Computed values

## cubic titanium carbide TiC [Fm-3m, no. 225], sodium impurity atoms dissolved, rich limits set by the pure elements or spontaneous vacancies, ignoring other compounds
RPBE on r²SCAN geometries results
remark: the same calculation in r2SCAN missed its lab check; this route is in doubt
Q (V_Ti mechanism, equilibrium, Ti-rich, from the most stable site): 6.02 eV
equilibrium Ea for Ti-vacancy-assisted diffusion from the ground-state site, C-rich: 5.52 eV

## hexagonal titanium silicide Ti5Si3 [P6_3/mcm, no. 193], cadmium impurity atoms dissolved, rich limits set by the pure elements or spontaneous vacancies, ignoring other compounds
r²SCAN results
remark: this method missed its lab check; this route is in doubt
Q (V_Ti mechanism, equilibrium, Ti-rich, from the most stable site): 6.60 eV
equilibrium Ea for Ti-vacancy-assisted diffusion from the ground-state site, Si-rich: 4.11 eV

## orthorhombic titanium silicide TiSi2 [Cmcm, no. 63], palladium impurity atoms dissolved, rich limits set by the pure elements or spontaneous vacancies, ignoring other compounds
r²SCAN results
remark: this method missed its lab check
Q (V_Ti mechanism, equilibrium, Ti-rich, from the most stable site): 10.55 eV
equilibrium Ea for Si-vacancy-assisted diffusion from the ground-state site, Ti-rich: 1.41 eV
equilibrium Ea for Ti-vacancy-assisted diffusion from the ground-state site, Si-rich: 7.02 eV
Q (V_Si mechanism, equilibrium, Si-rich, from the most stable site): 2.11 eV

## cubic titanium nitride TiN [Fm-3m, no. 225], cadmium impurity atoms dissolved, rich limits set by the pure elements or spontaneous vacancies, ignoring other compounds
r²SCAN results
remark: this method missed its lab check
Q (V_Ti mechanism, equilibrium, Ti-rich, from the most stable site): 5.73 eV
equilibrium Ea for N-vacancy-assisted diffusion from the ground-state site, Ti-rich: 5.75 eV
equilibrium Ea for Ti-vacancy-assisted diffusion from the ground-state site, N-rich: 3.52 eV
Q (V_N mechanism, equilibrium, N-rich, from the most stable site): 12.40 eV